Simulation summary

According to HSE06, NTe2O7 (Pnma, no. 62) has a max. abs. magnetic moment per O atom (within atomic spheres) of 0.22 μB.
According to HSE06, beta-Cu(H2PO2)2 has a max. abs. magnetic moment per Cu atom (within atomic spheres) of 0.79 μB.
According to HSE06, ZnNiCrO4 (Imma, no. 74) has a max. abs. magnetic moment per Cr atom (within atomic spheres) of 2.32 μB, a max. abs. magnetic moment per Ni atom (within atomic spheres) of 1.20 μB and a max. abs. magnetic moment per O atom (within atomic spheres) of 0.10 μB.
At the HSE06 level, CaMn4O8 (P-1, no. 2) shows a max. abs. magnetic moment per Mn atom (within atomic spheres) of 3.29 μB.